We ran r²SCAN+rVV10 on the band of the bend of GeH bonded to three Si (2 modes per cell) at the reacting site after the step O-H* + MoO2Cl2 → O-MoO2Cl* + HCl on Si0.5Ge0.5(100), with OH on each dimer's Si and H on its Ge, on alternate sides of the row (1.2 nm² cell) (remark: one random arrangement of the alloy; the product may have lower forms) and found that its share of the assigned vibration in the band is 70 %. We ran rev-vdW-DF2 on Co(acac)2 adsorbed on Si-terminated CoSi2(111) precovered with 4.7 I per nm² (1.49 nm² cell, acac: acetylacetonate) (remark: this method missed its lab check on clean surfaces) and found that its adsorption energy (negative values indicate binding) is -0.87 eV. When the band of the N-H stretch of hydrogen-bonded NH bonded to two Si (one mode per cell) at the reacting site after the step N-H* + SiMe3(NMe2) → N-SiMe3* + HNMe2 on NH2/NH-terminated β-Si3N4(10-10) (4.5 NH2 nm⁻², 4.5 NH nm⁻²) (A_cell = 1.3 nm²) is calculated with rev-vdW-DF2 (remark: not checked against measurements; the product may have lower forms), the out-of-plane IR intensity per cell is 1.0 km/mol. We ran PBEsol on rescaled r²SCAN geometries on a free-standing [100] nanowire (d = 0.47 nm) of Al3Zr (I4/mmm, #139) (D0₂₃ structure, repeat unit Al3Zr (4 atoms)) (remark: functionals differ widely on its moments) and found that its density of states at the Fermi level is 1.13 states/(eV atom). We ran HSE06 on interstitial H near the SiO2/Si0.75Ge0.25(110) interface, with Si0.75Ge0.25 strained to match Si (depth 0.3 Å in Si0.75Ge0.25 (interface 1), 2-fold Si coordination for q = +1, 1-fold for q = -1) (remark: one site in one model; a metastable level; its rebonding leaves an atom further out short of a bond; this method missed its lab check) and found that its thermodynamic charge transition level ε(+1/0) referenced to the Si0.75Ge0.25 valence band maximum is 0.82 eV, its conduction band minimum of Si0.75Ge0.25 minus the (+1/0) charge transition level is 0.07 eV, its Fermi level above the amorphous SiO2 VBM at which charge states +1 and 0 have equal formation energy is 4.63 eV, its E_CBM(a-SiO2) − ε(+1/0) is 2.84 eV, its thermodynamic charge transition level ε(0/-1) referenced to the Si0.75Ge0.25 valence band maximum is 0.23 eV and its conduction band minimum of Si0.75Ge0.25 minus the (0/-1) charge transition level is 0.67 eV. When substitutional Sb on the Hf site in HfSiO4 (I41/amd, #141) (charge 0, spin 1/2, about D2d symmetry, nucleus: Hf with 8 O at 2.11 to 2.27 Å, 3.63 Å from the atom with the most spin, mean of 4 alike) is calculated with DD-PBE0 on HSE06 geometries (remark: this charge is never the stable one; the isotropic part lacks core polarization), the isotropic component of the ¹⁷⁷Hf hyperfine tensor is -2.98 MHz and the ¹⁷⁷Hf anisotropic hyperfine parameter b (A∥ = a + 2b) is -0.11 MHz. We ran ωB97X-D3(BJ) on the transition state of the gas-phase protolysis Ru(Me-amd)2(CO)2 + HN(CH3)2 → Ru(N(CH3)2)(Me-amd)(CO)2 + HMe-amd (singlet path; HMe-amd: N,N'-dimethylacetamidine, Me-amd: N,N'-dimethylacetamidinate) and found that its breaking Ru–N bond length is 2.16 Å, its Mayer bond order (MBO) of the Ru–N bond being broken is 0.42, its breaking H–N bond length is 1.35 Å, its Mayer bond order (MBO) of the H–N bond being broken is 0.46, its r_Ru–N (forming bond) is 2.10 Å and its Mayer's bond order for the nascent ruthenium-nitrogen bond is 0.55. We ran HSE06 (partly with r²SCAN force constants) + T-matrix and Boltzmann transport on Ni on Al's site in wurtzite AlN (P63mc) (charge -1, 2 unpaired electrons, no free-carrier scattering, 1e20 defects/cm³) (remark: the same calculation in r2SCAN missed its lab check on dopants that give free carriers; the defect's scattering is probably a little low; leaves out scattering by the defect's spin or reorientation; from a small supercell, whose images affect the defect strongly; the force constants are rough) and found that its in-plane (⊥ c) lattice thermal conductivity at room temperature is 117 W/(m K) and its c-axis lattice thermal conductivity κL at room temperature is 126 W/(m K).